TaSi2 (P6222), C40 structure, in shear on (0001) along [-12-10], other stresses relaxed / PBEsol (remark: not checked against measurements) / critical engineering shear strain at the stress peak 19.2 %
ZrS2 (P-3m1), 1T polytype, in shear on (0001) along [2-1-10], other stresses relaxed / r2SCAN+rVV10 (remark: not checked against measurements; the indices depend on the axes' setting, which may be turned 180° about c from the usual one) / critical engineering shear strain at the stress peak 8.7 %
Al3Sc (Pm-3m), L12 structure, in shear on (110) along [1-10], other stresses relaxed / PBEsol (remark: not checked against measurements) / critical engineering shear strain at the stress peak 18.6 %
Ni (Fm-3m), in shear on (001) along [110], other stresses relaxed / PBEsol (remark: not checked against measurements; in PBEsol an instability sets in before the peak) / critical engineering shear strain at the stress peak 21 %
RhSi (P213), B20 structure, in shear on (001) along [100], other stresses relaxed / RPBE (remark: not checked against measurements) / critical engineering shear strain at the stress peak 15.8 %
Ag (Fm-3m), in shear on (111) along [1-10], other stresses relaxed / r²SCAN (remark: not checked against measurements; so low a stress is rough, and there may be a later peak) / critical engineering shear strain at the stress peak 12.2 %
MoSi2 (P6222), C40 structure, in shear on (0001) along [-12-10], other stresses relaxed / PBEsol (remark: not checked against measurements; treated as a metal, though r2SCAN gives it a small gap) / critical engineering shear strain at the stress peak 19.2 %
PdSi (Pnma), MnP-type structure, axes b < a < c, in shear on (010) along [100], other stresses relaxed / r²SCAN (remark: not checked against measurements) / critical engineering shear strain at the stress peak 21 %
In2O3 (Ia-3), bixbyite-type structure, in shear on (011) along [1-11], other stresses relaxed / RPBE (remark: not checked against measurements; earlier instabilities weren't tested) / critical engineering shear strain at the stress peak 22 %
TiN (Fm-3m), in shear on (111) along [11-2], other stresses relaxed / PBEsol (remark: not checked against measurements; in r2SCAN an instability sets in before the peak) / critical engineering shear strain at the stress peak 45.5 %